Calculated properties

With B1WC, we obtain for tetragonal silicon disulfide a computed largest eigenvalue gap in the neighborhood of the Fermi level of 4.203 eV and a computed gap between the highest occupied and lowest unoccupied levels of 4.203 eV.

With DFT (LDA), we obtain for a neutral V_P center (site 2 of 4) in InAl₄P₄As (Imm2, #44) (cell size N_atoms = 30) a computed largest eigenvalue gap in the neighborhood of the Fermi level of 0.596 eV.

Calculations on MgHg₂Zn₃Te₆ (Cm, #8) with DFT (LDA) yield a computed largest eigenvalue gap in the neighborhood of the Fermi level of 0.488 eV and a computed gap between the highest occupied and lowest unoccupied levels of 0.488 eV.

With DFT-HSE06, we obtain for InAlN₂ (P3m1, #156) a computed largest eigenvalue gap in the neighborhood of the Fermi level of 2.095 eV and a computed gap between the highest occupied and lowest unoccupied levels of 2.095 eV. In experiments on Al0.5In0.5N (alloy, wurtzite, P63mc), the optical gap is 2.56 eV (film, sputtered on sapphire, degenerate n-type 10^20-10^21 cm-3, Burstein-Moss shifted).

Calculations on S substituting for O (site 3 of 3) in BaHfP2O8 (C2/m) (1 in 32) with SCAN+rVV10 yield a computed largest eigenvalue gap in the neighborhood of the Fermi level of 4.585 eV and a computed gap between the highest occupied and lowest unoccupied levels of 4.585 eV.

Calculations on Ga substituting for Mg in Mg2C (Fm-3m) (1 in 16) with DFT-HSE06 yield a computed largest eigenvalue gap in the neighborhood of the Fermi level of 1.298 eV and a computed gap between the highest occupied and lowest unoccupied levels of 0.000 eV.

With DFT-PBEsol, we obtain for a Hg_Ga center in Mg₂GaSbN₄ (Pmn2₁, #31) (substituted fraction x = 1/4) a computed largest eigenvalue gap in the neighborhood of the Fermi level of 1.009 eV and a computed gap between the highest occupied and lowest unoccupied levels of 0.000 eV.

With SCAN+rVV10, we obtain for Mg₂WO₅ (Cmcm, #63) a computed largest eigenvalue gap in the neighborhood of the Fermi level of 2.912 eV and a computed gap between the highest occupied and lowest unoccupied levels of 2.912 eV.